Calculated properties

According to DFT (r2SCAN), NaYSSe (R3m) has a mh* (harmonic average over directions) of 0.573 m_0.
According to DFT (r2SCAN), Sn₂Ge₆Se₆TeS (Imm2) has a mh* (harmonic average over directions) of 0.259 m_0.